First-principles data

r²SCAN gives trigonal Pb$_{2}$CdSeTe$_{2}$(11$\bar{2}$0) (No. 156) (10.9 Å film) a surface energy of 0.29 J/m².